DFT results

When ordered Mg0.75Zn0.25Cl2 in No. 5 is calculated with DFT (PBEsol), the calculated bandgap is 4.88 eV.

When TaPd intermetallic in No. 129 (-3% biaxial strain in the (001) plane) is calculated with hybrid DFT (HSE06), the lowest optical phonon frequency at Γ (imaginary shown as negative) is 137.9 cm^-1.

When lead aluminum tantalum oxide (Pb2AlTaO6) in No. 225 is calculated with MACE-MPA-0 (machine-learned potential), the formation energy per atom is -2.36 eV/atom.

When ordered PbZnSe1.5Te0.5 in No. 5 is calculated with hybrid DFT (HSE06), the formation energy per atom is -0.54 eV/atom.

When scandium aluminum oxide (ScAlO3) in No. 161 is calculated with hybrid DFT (HSE06), the formation energy per atom is -3.44 eV/atom.

When Rb2SiF2Cl4 in No. 12 is calculated with SevenNet-0 (machine-learned potential), the formation energy per atom is -2.10 eV/atom.

We ran PET-OMat-S (machine-learned potential) on europium carbide (EuC2) in No. 139 and found that its lowest optical phonon frequency at Γ (imaginary shown as negative) is 236.8 cm^-1.

We ran DFT (r2SCAN) on AgAlGeSeS3 in No. 1 and found that its mean high-frequency relative permittivity is 5.947 and its directionally averaged long-wavelength refractive index is 2.439.

We ran PET-MAD-S 1.6 (machine-learned potential) on ordered In0.5Ga0.5P0.25Sb0.75 in No. 156 and found that its atomic volume is 29.7 Å³ per atom.

We ran DFT (PBEsol) on BeCu2GeSe4 in No. 121 and found that its elastic Debye temperature θ_D is 298.7 K.

We ran hybrid DFT (HSE06) on hafnium tin oxide (Hf3SnO8) in No. 121 (remark: doubtful: the cell and its end members may not have kept one structure) and found that its HfO2–SnO2 mixing energy (P42/nmc endmembers as reference) is -11.21 meV per atom.

When barium gallium oxide (BaGa2O4) in No. 4 is calculated with hybrid DFT (HSE06), the calculated E_g (direct) is 4.955 eV, the hole eff. mass (directional harmonic avg.) is 1.516 m_e, the polycrystalline shear modulus in the Voigt-Reuss-Hill approximation is 36.44 GPa, the Young's modulus (Voigt–Reuss–Hill average) is 94.49 GPa, the ν_VRH is 0.297 and the polycrystalline longitudinal elastic wave velocity v_l is 4.974 km/s.

We ran hybrid DFT (HSE06) on PdIn intermetallic in No. 221 (+0.75% uniaxial strain along [111]) and found that its calculated bandgap is 0.00 eV. In the lab, unstrained PdIn (B2, Pm-3m) shows a band gap of 0 eV (a metal, no gap).

We ran GFN1-xTB (tight binding) on ZrTi2SnS8 in P2/m (+0.75% biaxial strain in the (001) plane) (remark: doubtful: it relaxed to a cell whose proportions differ from the given one's by over 8%) and found that its N(E) within ~0.4 eV of E_F is 0.933 states/eV per atom, its total energy per atom referenced to zero strain is 0.840 meV per atom and its ⟨σ_∥⟩ (tension positive) is 0.886 GPa.

When A15 V3Ir in Pm-3n is calculated with DFT (PBEsol), the lowest optical phonon frequency at Γ (imaginary shown as negative) is 136.6 cm^-1.

When Ti7Cr in Cmmm is calculated with MS1, the N(E) within ~0.2 eV of E_F is 1.301 states/eV per atom.

When potassium lanthanum oxide (KLaO2) in No. 194 is calculated with DFT (PBEsol) (remark: doubtful), the effective mass of electrons is 0.99 m_e.

When Ta3NbRe2 in P4/mmm is calculated with MS-PBEl, the N(E) within ~0.2 eV of E_F is 0.403 states/eV per atom.

We ran DFT-LDA on Ca4As2BrI in R-3m and found that its effective mass of electrons is 0.39 m_e.

We ran DFT (PBEsol) on In3Ga4Sb7 in R3m and found that its bulk modulus K is 47 GPa.

We ran hybrid DFT (HSE06) on Sc2AgGa3 intermetallic in No. 25 (at 4 GPa) and found that its atomic volume is 17.4 Å³ per atom.

We ran hybrid DFT (HSE06) on zirconium ruthenium silicide (ZrRu2Si) in No. 225 (-3% uniaxial strain along [001], other dimensions held) and found that its calculated bandgap is 0.65 eV.

When ZrNbSn intermetallic in No. 139 (+3% biaxial strain in the (110) plane, other dimensions held) is calculated with hybrid DFT (HSE06) (remark: without LO-TO splitting), the maximum zone-center phonon frequency (no LO-TO splitting) is 224 cm^-1.

We ran hybrid DFT (HSE06) on Cu3PS4 in P-43m and found that its bulk modulus K is 77 GPa.